DFT results

formula	space group	system	method	remark	energy of formation [eV]
HfRuPdGa	I-4m2	neutral Ga-on-Pd antisite, 32-atom cell, from the pure elements	GGA-PBEsol	-	1.73
YAu2Si2	I4/mmm	neutral Y vacancy, 25-atom cell, from the pure elements	r²SCAN	-	3.73
tetragonal Sr2MgZn4Si3	P-4m2	neutral Va_Sr defect, 30-atom supercell, referenced to the pure elements	BEEF-vdW	doubtful: it includes the strain energy of another functional's geometry	2.76
orthorhombic Ga2Al3P4As	Imm2	neutral Va_Al defect (site 1 of 3), 30-atom supercell, referenced to the pure elements	HSE	doubtful: it includes the strain energy of another functional's geometry	5.62
orthorhombic Rb7Au5O2	Immm	neutral Va_O defect, 28-atom supercell, referenced to the pure elements	GAM	doubtful: it includes the strain energy of another functional's geometry	3.05
monoclinic Tl2PbHfS4	C2/c	neutral S_i defect, 32-atom supercell, referenced to the pure elements	r²SCAN	-	1.16
orthorhombic Cs2ZrO3	Cmcm	neutral H_i defect, 36-atom supercell, referenced to the pure elements	r2SCAN+D3(BJ)	doubtful	2.33
rhombohedral Cd2ZnS2Se	R3	neutral Va_Zn defect (next to 4 S), 48-atom supercell, referenced to the pure elements	r²SCAN	-	4.29
rhombohedral Nb3W	R-3m	neutral W_Nb defect, 32-atom simulation cell, Nb-rich chemical potentials	OFR2	doubtful: it includes the strain energy of another functional's geometry	0.01
monoclinic NbWMo2Se8	Cm	neutral H_i defect, 24-atom supercell, referenced to the pure elements	r²SCAN	doubtful: it includes the strain energy of another functional's geometry	0.72
trigonal BaSr2Ca4	P3m1	neutral Sr_Ba defect, 28-atom supercell, referenced to the pure elements	vdW-DF3-opt2	doubtful: it includes the strain energy of another functional's geometry	-0.02
tetragonal Fe4AlSi3	P4/mmm	neutral Va_Al defect, 32-atom supercell, referenced to the pure elements	r2SCAN+rVV10	doubtful: it includes the strain energy of another functional's geometry	3.15